Computed values

Crystal	Space group	Case	Method	Remark	Result	experiment
LiCa₄GaAs₄	No. 4	-	HSE06 hybrid DFT	-	calculated band-gap energy 1.69 eV	-
lanthanum chromate(V)	No. 141	-	r2SCAN+U	-	density 4.71 g/cm³; ΔE vs. competing phases 2 meV atom⁻¹	-
2H-silicon carbide	-	-	G₀W₀@r2SCAN	-	G0W0 Fermi surface complexity factor for holes 1.7; G₀W₀ quasiparticle hole mass in the direction of smallest mass 1.10 m0; G₀W₀ quasiparticle hole mass in the direction of largest mass 1.34 m0; assured p-type complexity factor calculated with G0W0 1.7; assured G0W0 hole DOS effective mass 1.67 m0	-
Ta₈InSn	No. 166	-	r2SCAN meta-GGA	-	cell volume per atom 18.6 A^3/atom	-
silica	No. 12	gap: HSE06, wavelength: 589, thickness: 500	r2SCAN meta-GGA	-	calculated EP at the smallest direct gap 0.00 eV	-
Y5Bi4S	R-3m	-	DFT (PBEsol)	-	calculated band-gap energy 0.00 eV	-
Si₆As₈Se₃	No. 157	-	r2SCAN+D4, without spin-orbit coupling, over all directions	-	average electron effective mass 0.37 m0	-
NaBiSe₂	No. 15	(001) face	r2SCAN+rVV10	-	specific surface energy 0.39 J/m^2	-
Na₂NiC₆	No. 123	-	HSE06 hybrid DFT	-	net magnetic moment μ 0.00 μB per atom	-
beryllium bromide	No. 137	-	HSE06 hybrid DFT	-	calculated lowest direct bandgap 5.36 eV	-
Cd4PTe2I	Pmn21	temperature: 300	r2SCAN+rVV10	-	highest principal lattice thermal conductivity (LTC) at 300 K from an r2SCAN phonon BTE calculation 1.14 W/(m K); directionally averaged lattice thermal conductivity κl at 300 K for a monoisotopic composition (Peierls–Boltzmann equation, r2SCAN) 1.05 W/(m K); r2SCAN BTE 4ph share of heat-carrying phonon scattering at T = 300 K 25.0 %; phonon mean free path at 50% cumulative lattice thermal conductivity at 300 K (BTE, r2SCAN) 57.0 nm; a-axis lattice thermal conductivity at 300 K (r2SCAN, phonon BTE) 1.08 W/(m K); BTE-calculated b-direction phonon thermal conductivity κph at 300 K in r2SCAN 0.93 W/(m K)	-
RuGaAl	Fdd2	-	r2SCAN meta-GGA	-	calculated band-gap energy 0.23 eV	-
YAl₃O₆	No. 12	-	Slack's formula on r2SCAN's elastic constants	-	κ_lat at 300 K from Slack's equation 27.7 W/(m K)	-
strontium metatantalate	No. 123	-	HSE06 hybrid DFT	-	calculated lowest direct bandgap 4.23 eV	SrTa2O6 (orthorhombic, Pnma): band gap = 4.4 eV
Ag₃NOF₁₀	No. 1	-	r2SCAN+rVV10	-	cell volume per atom 13.3 A^3/atom	-
W₅SbO₁₈(NO₂)	No. 8	-	r2SCAN+U	-	density 6.37 g/cm³	-
AsTeI	No. 160	-	HSE06+D3	-	total (electronic + ionic) dielectric constant 37.7	-
AlB2-type CrB2	P6/mmm	-	r2SCAN meta-GGA	-	αV/3 at 300 K (r2SCAN, full QHA) 6.9 ×10⁻⁶ K⁻¹; proportion of the positive part of the thermal expansion coefficient α at 300 K cancelled by phonons with Grüneisen parameter γ < 0, from the r2SCAN functional 0.00 %	linear thermal expansion coefficient = 10.5 10⁻⁶/K (hexagonal)
LiCo₃Ni₄Si₁₄	No. 146	-	r2SCAN meta-GGA	-	bulk modulus 175 GPa	-
Y₄CoAl₃W₄O₂₄	No. 1	-	r2SCAN+rVV10	-	density 6.83 g/cm³; ΔE vs. competing phases -13 meV atom⁻¹; E_coh 6.79 eV per atom	-
CoZn₃	No. 194	double counting: fixed, bands: r2scan, kelvin: 600	r2SCAN+DMFT at 600 K with a fixed double counting, paramagnetic, with an assumed rate for phonons	with mostly assumed scattering	electrical resistivity at 600 K from dynamical mean-field theory 26 μΩ cm; S (DMFT, 600 K) -49 μV K⁻¹	-
chromium niobate	No. 13	-	a learned potential, harmonic, on a structure that the potential relaxed and DFT didn't	-	lowest Γ-point optical phonon frequency from a machine-learned potential (negative if imaginary) 138 cm-1; ML-potential frequency of the top Gamma-point phonon excluding the LO shift 822 cm-1; MLIP-predicted frequency of the softest cell-doubling mode (negative for an unstable mode) 65 cm-1; most negative phonon frequency (MLIP, 0 if no imaginary modes) 0 cm-1; highest phonon wavenumber calculated with a machine-learning force field 848 cm-1; first moment of the normalised phonon DOS from a machine-learned potential 408 cm-1	-
BaSr₂Be₄Si₄B₄O₂₁	No. 31	-	HSE06 hybrid DFT	-	calculated lowest direct bandgap 8.09 eV	-
NaLiMo2O4	C2/m	-	r2SCAN+U	-	site magnetic moment (max.) 1.71 μ_B; spontaneous magnetization 0.00 T; magnetic energy difference ΔE = E_other − EFM (lowest-energy other order) -163 meV per magnetic atom	-